Calculated properties

| Formula | Space group | Theory | Result |
|---|---|---|---|
| MgCu₄P₃ | P4/mmm | r2SCAN meta-GGA | Bader partial charge averaged over Mg sites 1.69 e; Bader partial charge averaged over Cu sites 0.24 e; Bader partial charge averaged over P sites -0.88 e |
| RhSe₄ | P2₁/c | r2SCAN+rVV10 | mean Bader atomic volume of rhodium 15.2 Å3; mean Bader atomic volume of selenium 23.9 Å3 |
| Sc₅SiO₅ | C2/m | r2SCAN meta-GGA | 400–700 nm absorption cross section per volume of a sphere in water in the small-particle limit 10 μm²/μm³; 700–1350 nm absorption cross section per volume of a sphere in water in the small-particle limit 9.8 μm²/μm³ |
| ordered CsYbAs₀.₅P₀.₅ | P4mm | r2SCAN+rVV10 | NN Yb–P separation 2.84 angstrom; NN Yb–As separation 2.92 angstrom; NN Cs–As separation 3.66 angstrom; NN Cs–P separation 3.70 angstrom |
| Rb₃HTe | Pm3̄m | r2SCAN+rVV10 | compression modulus 16 GPa |
| Ca₂LaMn₂O₇ | Cmcm | r2SCAN+U | total magnetic moment per atom 0.00 μ_B/atom |
| Y₄AlSiO₈N | P2₁/c | r2SCAN meta-GGA | NN Si–O separation 1.63 angstrom; NN Si–N separation 1.67 angstrom; NN Al–O separation 1.74 angstrom; NN Y–O separation 2.22 angstrom |
| Sr₂NiGa | R3m | r2SCAN+rVV10 | E_form -0.27 eV per atom |